DFT results

We ran PBE on a nanosheet of SnGe3C4 and found that its CBM depth below vacuum is 2.7 eV. We ran PBE on a cristobalite-type BAsO4(100) slab [I-4] (slab thickness = 6.9 Å) and found that its CBM depth below vacuum is 3.7 eV. We ran LDA on an Al3BAs4(11-20) slab [R3m] (slab thickness = 7.7 Å) and found that its CBM depth below vacuum is 4.5 eV. When a sheet of CaCdI4 [P2/m] (1 layer) is calculated with PBE+D3, the CBM depth below vacuum is 3.9 eV.